DFT results

In2Ir (1 1 0) surface (Fm-3m), slab thickness = 8.9 Å | v2-sregTM | electron work function 4.35 eV
AgCu3Ni (11-20) surface (R3m), slab thickness = 6.5 Å | r²SCAN | surface energy σ 1.48 J/m^2
Mg2MnIr5B2 (P4/mbm), Cu substituting for Ir (4-fold site), 1 in 20 | PBEsol+DMFT (remark: not the ground state) | largest persistent d-electron local moment in the paramagnet 3.388 Bohr magnetons | largest instantaneous d-shell magnetic moment 3.590 Bohr magnetons
Co4InO8 (F-43m), nickel at the cobalt position (Ni_Co), 1 of 8 replaced | GGA-PBEsol | electronic density of states near the Fermi level (within about 0.4 eV) 0.811 states/eV per atom | spin polarization ratio near the Fermi energy -16.35 % | net magnetic moment of the simulation cell (spin only) 0.894 Bohr magnetons | max. atomic spin moment m_s 0.168 Bohr magnetons
Al4Mo11Nb (I-42m), neutral niobium on the molybdenum site (Nb_Mo) (site 1 of 3), pure-element reservoirs, 32-atom supercell | r²SCAN | defect formation enthalpy ΔH_f -0.12 eV
cubic S2Ti | GGA-PBEsol | lattice parameter a 9.618 Å
ZnIn2SnSb4 (I-42m), (100) surface, 12.8 Å film | GGA-PBEsol | IP 4.85 eV
Np (P4/nmm), yttrium at a substitutional site (Y_Np) (site 2 of 2), 1 of 32 replaced | GGA-PBEsol | ΔE_sub 2.13 eV